DFT results

Formula & Symmetry & Functional & Theoretical energy gap [eV] \\
\hline
CaAgPO4 & Cmcm & HSE & 3.8 \\